## rutile SnO2 (P42/mnm), Ta on Sn's site next to Zn on Sn's site, charge +1, spin 1, about C1 symmetry, nucleus: O with 2 Sn at 2.15 to 2.16 Å and 1 Zn at 2.31 Å, with the most spin
HSE06 results
net p spin on the atom (in its PAW sphere): 0.733 electrons

## Hf2Si2O5N2 (amorphous), reaction Hf-N + H2 → Hf-H + H-N of one molecule with one Hf-N bond, at one 2.05 Å bond picked for a low transition state, with the attacked Hf bonded to 4 O and 1 N, and the leaving N to 1 Si and 2 Hf at angles of 99° and 122° to the bond
r2SCAN+rVV10 results
remark: a learned potential made the glass; other bonds change too; the attacked bond doesn't fully break
zero-point correction to the reaction energy (from the free gas and the empty glass): 0.27 eV

## indium on the aluminum site near the interface of a-Al2O3 on a-InGaZnO4, 4.5 Å into the amorphous Al2O3 from interface 2, at a site bonded to 5 O, Fermi level at the VBM of amorphous InGaZnO4, against tetragonal In and fcc Al
HSE06 results
remark: one site in one model; not converged with the cell's size; a hybrid's energy for a metal is a doubtful reference; not checked against measurements
formation energy (charge 0): 4.22 eV

## Al(CH3)2Cl adsorbed on Al/Sc-terminated Al3Sc(111) precovered with 2.5 Me-amd per nm², 2.03 nm² cell, Me-amd: N,N'-dimethylacetamidinate
rev-vdW-DF2 results
shortest bond from adsorbate Al to surface Al: 2.74 Å
shortest bond from adsorbate Al to surface Sc: 3.29 Å
shortest bond from adsorbate Cl to surface Sc: 2.71 Å
Al-C bond length within the adsorbate: 1.99 Å
Al-Cl bond length within the adsorbate: 2.33 Å

## reaction HCOOH* → HCO* + OH* on Ru(0001) precovered with 1.9 (MeCp) per nm², 1.59 nm² cell
harmonic transition-state theory on rev-vdW-DF2 results
remark: this method missed its lab check on clean surfaces' barriers; an adsorbed state may be short-lived
log10 of the backward rate constant in s⁻¹ (300 °C, per site at unit coverages): 3.8

## gas-phase reaction CoCp(CO)2 + Si(OCH3)(OSiH3)3 → Co(CH3O)(CO)2 + Si(OSiH3)3(cyclo[CHCHCHCHCH]), second reactant: a molecular model of a methoxy group; surface modeled: silica
ωB97X-D3(BJ) results
Co-O distance (new bond in the first product): 1.79 Å
Co-O Mayer bond order (new bond in the first product): 0.81
Hirshfeld charge on the Co in the first product: 0.22 e
Si-C distance (new bond in the second product): 1.87 Å
Si-C Mayer bond order (new bond in the second product): 0.98
Hirshfeld charge on the Si at the reaction site in the second product: 0.56 e

## amorphous Al2O3/amorphous InGaZn4O7 heterostructure, added O atom (bonded to 3 In at 2.06 to 2.13 Å; 2.2 Å into the amorphous InGaZn4O7 from the interface) at interstitial O (charge -2; 2.2 Å into the amorphous InGaZn4O7 from the interface) in a stack
r2SCAN ΔSCF on HSE06 geometries results
remark: atoms' shifts narrowly missed their lab check; one small model of the interface; includes a wider rearrangement of the stack
core-level O 1s binding-energy shift (relative to the mean line inside the amorphous InGaZn4O7 without the defect): -1.11 eV

## originally bare NbN(100) in which 10.3 N per nm² were replaced by 3 F apiece, 0.78 nm² cell
r2SCAN+rVV10 results
remark: a rebuilt layer, which a real surface needn't reach; from a provisional projection; the slab may be too thin
mean F-Nb ICOHP (added F bonded to 2 Nb): -3.43 eV
mean F-Nb bond order ICOBI (added F bonded to 2 Nb): 0.38

## (110)-oriented Si slab with one Si-H bond per top atom, to which 1.6 HF per nm² is then added, recoil ejection of SiHF2 from the surface, kick along the outward normal to the group SiHF2 as a whole, which has 1 Si-Si bond to the surface and whose Si lies 0.91 Å below the highest atom, 1.25 nm² cell at 0 K, one trajectory after a recoil of 4.869 eV
r2SCAN molecular dynamics results
largest displacement in the slab (as the SiHF2 comes clear): 1.34 Å

## lutetium–mercury neutral-atom pair in isolation, lowest electronic state found, positive if the Hg end is positive
scalar-relativistic r2SCAN results
dipole moment (1 Å apart): -1.02 D
dipole moment (1.1 Å apart): -1.49 D
dipole moment (1.2 Å apart): -2.09 D
dipole moment (1.3 Å apart): -2.71 D
dipole moment (1.4 Å apart): -3.27 D
dipole moment (1.5 Å apart): -3.74 D

## α-AlF3(01-12), six-coordinated site, reaction Al* + 3 F* + 2 CH3COOH(g) → Al vacancy + AlF(CH3COO)2(g) + 2 HF(g) at a top Al atom (originally bonded to 6 F), 1.92 nm² cell
rev-vdW-DF2//r2SCAN+rVV10 results
remark: r2SCAN+rVV10 missed its lab check on which materials etch
overall reaction energy per atom removed: 4.52 eV

## initially bare Cu(111), then modified (added H: 27.3 per nm²), recoil ejection of H from the surface, kick along the outward normal to the H atom, which has 3 H-Cu bonds to the surface and is outermost, 0.66 nm² cell at 0 K
r2SCAN results
remark: this method missed its lab check on differences between elements' cohesive energies
frozen-atom removal energy (to take neutral H far away with every atom frozen): 2.51 eV

## the reactant complex of the gas-phase ligand exchange NiCp(NO) + Al(CH3)3 → Ni(CH3)(NO) + Al(CH3)2Cp, singlet
ωB97M-V//ωB97X-D3(BJ) results
remark: not checked against measurements; spin-contaminated
enthalpy at 298 K relative to the separated reactants: -22.1 kJ/mol

## first transition state in aqueous cleavage of the Si-N bond of SiF3-NHSi(NH2)3 (cluster model of silicon nitride) by F⁻, 3 further explicit waters, etchant at 1 mol/L, associative path; at this point: Si-F forms
B3LYP-D4/C-PCM results
Si-N distance (bond to the leaving group): 1.666 Å
magnitude of the imaginary frequency: 30 cm-1
Si-F distance (forming bond): 3.002 Å
angle between the forming bond and the bond to the leaving group: 78 degrees

## amorphous LaAlO3, reaction Al-O + H2 → Al-H + H-O of one molecule with one Al-O bond, at one 1.76 Å bond picked for a low transition state, with the attacked Al bonded to 4 O, and the leaving O to 1 Al and 3 La at angles of 84°, 123° and 131° to the bond
rev-vdW-DF2 on r2SCAN+rVV10 geometries results
remark: barely checked against measurements; a learned potential made the glass; other bonds change too; probably about 0.2 eV too low, to judge by coupled cluster on molecules; the search is unsure in glasses with a metal; includes the molecule's move from another atom, where it may react more easily; the attacked bond doesn't fully break; a higher saddle may lie on the way
activation barrier (from the molecule's lowest state beside the bond): 0.90 eV

## β-Si3N4(0001) with 6.0 NH2 and 6.0 NH per nm², then modified (added HF: 1.3 per nm²), recoil ejection of NH3 from the surface, kick along the outward normal to the group NH3 as a whole, which has no covalent bonds to the surface and whose N lies 0.64 Å below the highest atom, 1.50 nm² cell at 0 K
r2SCAN results
mean N-H bond length within the group (before the kick): 1.02 Å
N-H distance at its nearest contact with the surface (before the kick): 2.05 Å
total Bader charge of the group (before the kick): 0.04 e
Bader charge of the kicked N (before the kick): -1.26 e

## monoclinic zirconium(IV) oxide (P2_1/c), Y_Zr–Al_Zr complex, charge -1, spin 1/2, about C1 symmetry, nucleus: Zr with 7 O at 2.08 to 2.22 Å, 3.2 Å from the atom with the most spin
DD-PBE0 on HSE06 geometries results
remark: this charge is never the stable one; the isotropic part is numerically unsure by about 3 MHz; the isotropic part lacks core polarization
isotropic ⁹¹Zr hyperfine coupling a: 4.81 MHz

## gaseous Sn(SMe)4, name: tetrakis(methanethiolato)tin
G0W0@ωB97X-D3(BJ)//ωB97X-D3(BJ) results
remark: not checked against measurements
binding energy of occupied level 8 (counted from the highest, with levels of like energy grouped): 14.8 eV
binding energy of occupied level 9 (counted from the highest, with levels of like energy grouped): 15.2 eV
binding energy of occupied level 10 (counted from the highest, with levels of like energy grouped): 16.0 eV
binding energy of occupied level 11 (counted from the highest, with levels of like energy grouped): 20.1 eV
binding energy of occupied level 12 (counted from the highest, with levels of like energy grouped): 20.8 eV
binding energy of occupied level 13 (counted from the highest, with levels of like energy grouped): 24.0 eV

## wurtzite ZnO (P63mc), vanadium (V, which isn't a vacancy) on Zn's site, in its lowest form at each charge
DD-r2SCAN results
remark: not checked against measurements
transition level above valence band (+2/+1): 1.53 eV
pressure coefficient of the transition level's height above the valence band (+2/+1): -21 meV/GPa
pressure coefficient of the transition level's depth below the conduction band (+2/+1): 36 meV/GPa

## fluorinated (-111) facet of m-ZrO2 carrying 18.0 F per square nanometre, reaction Zr(OH)* + F* + H2O(g) → Zr(OH)2* + HF(g) at a top Zr atom (originally bonded to 6 F; already out on the surface, 6.4 Å from its lattice site), in a rebuilt form of the surface, 1.33 nm² cell
RPBE//r2SCAN+rVV10 results
remark: not checked against measurements; a state may be metastable; includes a rearrangement of the surface; the surface has many rebuilt forms, and lower ones may exist; the surface is metastable, as it has a lower form
reaction energy of the ligand's uptake: 0.15 eV

## O vacancy with 2 added H atoms near the amorphous SiO2/amorphous InGaZnO4 interface, 3.1 Å into the amorphous InGaZnO4 from interface 2
TASK results
remark: one site in one model; the passivant doesn't stay bonded at the defect; an unsure charge correction; the same calculation in HSE06 missed its lab check
transition level above valence band of amorphous InGaZnO4 (+4/+2): 1.33 eV

## wurtzite GaN with Be on 12.5% of the cation sites and Ti on 12.5% of the cation sites, stress-free, one quasi-random Ga36Be6Ti6N48 cell, uniform polarization reversal through the layered hexagonal structure
LDA results
remark: not checked against measurements
switching barrier: 328.1 meV per formula unit
energy of the reversed state relative to the start, with the dopants left in place: 1.3 meV per formula unit
spontaneous polarization (half the charge switched along c): 136.4 μC/cm²

## reaction Al(dmap)(CH3)2* → Al(CH3)2* + dmap* on Ni(111), dmap: 1-dimethylamino-2-propoxide
r2SCAN+rVV10//rev-vdW-DF2 results
remark: the same calculation in rev-vdW-DF2 missed its lab check; a pose with a barely broken bond is lower; only an estimate, as no saddle converged; further bonds break past the saddle
activation barrier from the adsorbed reactant: 1.04 eV

## alpha-gallium mononitride, Sn_Ga–Li_Ga complex, charge 0, spin 1/2, about C1 symmetry
PBEsol on HSE06 geometries results
net spin on all the Ga atoms: 0.00 electrons
net spin on all the Li atoms: 0.02 electrons
net spin on all the N atoms: 0.98 electrons
net spin on all the Sn atoms: 0.00 electrons